{"compound": "monoclinic hafnium oxide", "system": "substitutional Mn impurity at the Hf site, charge -2, spin 5/2, about C1 symmetry, nucleus: O with 2 Hf at 1.98 to 2.05 Å and 1 Mn at 2.11 Å, 2.11 Å from the atom with the most spin", "method": "HSE06", "remark": "the sign means little, as η is near 1", "¹⁷O nuclear quadrupole coupling e²Qq/h [MHz]": 0.63, "electric field gradient asymmetry parameter": 0.92}
{"compound": "formation of CH3COOH and SiF(OH)(SiH3)2 from CH3C(O)OOH and SiHF(SiH3)2 in aqueous solution", "system": "undissociated molecules at 1 mol/L in pure water, no explicit solvent", "method": "r²SCAN-D4/SMD//B3LYP-D4", "remark": "checked against only a few measurements", "free-energy change ΔG from reactants to products at 25 °C [kJ mol⁻¹]": -422.7}
{"compound": "thermal ALD of CoSi2 on Si-terminated CoSi2(111) using Co(Me-amd)2 followed by SiH3CH3", "system": "doses: 10 Pa for 2 s then 100 Pa for 10 s, with 5 s purges, Me-amd: N,N'-dimethylacetamidinate", "method": "a mean-field microkinetic model on rev-vdW-DF2 (worse than guessing on published processes)", "remark": "this model missed its lab check; growth from the precursor alone may be false; the precursor already loosens a ligand as it lands; the model has no sink for the precursor's carbon, so any that stays limits growth; self-limited growth, with solid C favoured; the amount may depend on the film's assumed reach", "net Co loading per cycle at T = 300 °C [atoms/nm²]": 20, "net Si loading per cycle at T = 300 °C [atoms/nm²]": 34}
{"compound": "amorphous SiO2 with 4.1 OH groups/nm²", "system": "W atom (in F5W; bonded to 5 F, and to O of the surface) of reacted WF6 (split into F5W (on O) and F (on Si)), coverage 0.69 per nm²", "method": "HSE06 ΔSCF on r²SCAN+rVV10 geometries", "remark": "its lab check passed, but had no case like this; one small patch, and a learned potential made the glass; the surface is metastable, as it has a lower form; its calibration, in a metal, may not carry over; other products may be lower; less sure, as electrons probably drifted into a level that the hole pulls down; functionals disagree widely; less sure for a transition metal in a compound", "W 4f7/2 core-level binding energy (CLBE, from the surface's pre-adsorption vacuum level, aligned to one measured peak) [eV]": 45.03}
{"compound": "silicon-doped tetragonal-phase ZrO2 (P42/nmc), doping level 6.25% of cation sites", "system": "clamped to the polar phase's (111) plane at +3% biaxial strain, in its own lowest orientation, one quasi-random Zr30Si2O64 cell", "method": "HSE06 on r²SCAN+rVV10 geometries", "remark": "not checked against measurements; the tetragonal cell is distorted, and is tetragonal only on average", "calculated bandgap (counting any defect levels) [eV]": 5.57}
{"compound": "amorphous-phase Ga2O3", "system": "O atom (bonded to 3 Ga; 3.69 Å from the defect) (the lower in coupling of 2 such) at interstitial H (charge -1; as H on metal; nearest metals Ga at 1.5 Å, Ga at 2.9 Å, Ga at 2.9 Å, Ga at 3.0 Å and Ga at 3.3 Å)", "method": "r²SCAN", "remark": "such values missed their lab check; a learned potential made the glass; usually not the lowest form at this charge", "¹⁷O NMR quadrupolar coupling parameter C_Q [MHz]": 5.01, "quadrupolar asymmetry parameter ηQ": 0.59}
{"compound": "AlMe2(OiPr) adsorbed on bare NiSi(010), in the setting Pnma, whose b is the shortest axis", "system": "coverage 0.44 per nm², intact", "method": "rev-vdW-DF2", "remark": "the thin slab distorts; the surface is metastable, as it has a lower form; at best metastable, as a reacted form is lower in r2SCAN+rVV10", "shortest interfacial Al-Ni bond, adsorbate Al to substrate Ni [angstrom]": 2.43}
{"compound": "Cu2O(100) with 5.6 bridging OH per nm² (a model of copper's native oxide)", "system": "reaction [C2H5O]* + Ru(EtCp)2 → EtCp* + [C2H5O]Ru(EtCp) (Ru(EtCp)2 = bis(ethylcyclopentadienyl)ruthenium) at a full inhibitor layer of ethanol (bound by EtOH + OH* → C2H5O* + H2O; 5.6 per nm²), 1.43 nm² cell", "method": "r²SCAN+rVV10", "remark": "not checked against measurements; from a constrained structure, not a true saddle", "transition-state energy relative to the separated reactants [eV]": 5.05, "activation barrier relative to the adsorbed state [eV]": 5.61}